First-principles data

[r²SCAN on HSE06 geometries] InGaZnO₄ [P2/m], W at the Ga position, Ga and Zn ordered in rows, charge +2, spin 1/2, about Cs symmetry, nucleus: O with 1 W at 1.93 Å and 3 In at 2.29 to 2.32 Å, 1.93 Å from the atom with the most spin (remark: sensitive to the k-mesh): oxygen-17 quadrupole coupling constant (QCC) = 1.08 MHz, atomic spin population (Voronoi partitioning) = 0.061 electrons
[r²SCAN on HSE06 geometries] monoclinic HfO₂, Lu at the Hf position neighboring S at the O position, charge 0, spin 1/2, on the O site with 3 Hf at a mean 2.08 Å, about C1 symmetry, nucleus: O with 3 Hf at 2.06 to 2.23 Å and 1 S at 2.35 Å, 2.35 Å from the atom with the most spin (remark: this charge is never the stable one): oxygen-17 quadrupole coupling constant (QCC) = -3.02 MHz, atomic spin population (Voronoi partitioning) = 0.269 electrons
[PBEsol on HSE06 geometries] MgO [Fm-3m], Li on Mg's site next to N on O's site, charge +1, spin 1/2, about C1 symmetry, nucleus: O with 6 Mg at 2.09 to 2.16 Å, 2.77 Å from the atom with the most spin (remark: this charge is never the stable one; the sign means little, as η is near 1): oxygen-17 quadrupole coupling constant (QCC) = -0.64 MHz
[r²SCAN on HSE06 geometries] α-Al₂O₃ [R3̄c], Ga at the Al position neighboring an Al vacancy defect, charge -2, spin 1/2, about C1 symmetry, nucleus: O with 3 Al at 1.77 to 1.85 Å, 2.71 Å from the atom with the most spin: oxygen-17 quadrupole coupling constant (QCC) = 3.77 MHz, atomic spin population (Voronoi partitioning) = 0.033 electrons
[r²SCAN on HSE06 geometries] monoclinic Ga₂O₃, Fe at the Ga position neighboring Zr at the Ga position, charge +1, spin 5/2, on the Ga site with 6 O at a mean 2.00 Å and the Ga site with 6 O at a mean 2.00 Å, about C1 symmetry, nucleus: O with 3 Ga at 1.87 to 2.09 Å and 1 Fe at 2.05 Å, 2.05 Å from the atom with the most spin: oxygen-17 quadrupole coupling constant (QCC) = -2.46 MHz, atomic spin population (Voronoi partitioning) = 0.102 electrons
[r²SCAN on HSE06 geometries] hexagonal La₂O₃, Si at the La position, charge 0, spin 1/2, about Cs symmetry, nucleus: O with 4 La at 2.33 to 2.44 Å, 2.44 Å from the atom with the most spin, mean of 2 alike (remark: this charge is never the stable one; probably depends on the cell's size): oxygen-17 quadrupole coupling constant (QCC) = 0.94 MHz, atomic spin population (Voronoi partitioning) = 0.074 electrons
[DD-PBE0 on HSE06 geometries] c-In₂O₃, Ga at the In position neighboring interstitial O, charge +1, spin 1/2, on the In site with 6 O at a mean 2.19 Å, about C1 symmetry, nucleus: O with 1 Ga at 1.96 Å and 3 In at 2.18 to 2.29 Å, 2.57 Å from the atom with the most spin (remark: the sign means little, as η is near 1): oxygen-17 quadrupole coupling constant (QCC) = 2.14 MHz
[r²SCAN on HSE06 geometries] ordered Hf₀.₅Zr₀.₅O₂ [Pc], Mn at the Hf position, polar orthorhombic phase, Hf and Zr in alternate (001) planes, charge -2, spin 5/2, about C1 symmetry, nucleus: O with 1 Zr at 2.04 Å, 1 Hf at 2.06 Å and 1 Mn at 2.09 Å, 2.09 Å from the atom with the most spin: oxygen-17 quadrupole coupling constant (QCC) = 1.25 MHz, atomic spin population (Voronoi partitioning) = 0.053 electrons